Simulation summary

We ran LAK on r2SCAN geometries on an H atom (neighbours Zn at 1.71 Å (which has 4 O), Zn at 1.76 Å (3 O); nearest O at 2.65 and 2.70 Å) at interstitial H (charge -1; as H on metal; nearest metals Zn at 1.7 Å, Zn at 1.8 Å, In at 2.7 Å, Zn at 2.7 Å and Zn at 2.9 Å) in amorphous In-Zn mixed oxide with a molar In-to-Zn ratio of 1:3 (remark: such values missed their lab check, which had only other elements; a learned potential made the glass; usually not the lowest form at this charge) and found that its quadrupolar coupling C_Q(²H) is 0.041 MHz and its EFG asymmetry parameter η is 0.67.